DFT results

We ran r²SCAN+rVV10 on Ca2RhGa [R3m] and found that its product of resistivity and electron mean free path along the least favourable axis is 16.8 ×10⁻¹⁶ Ω m².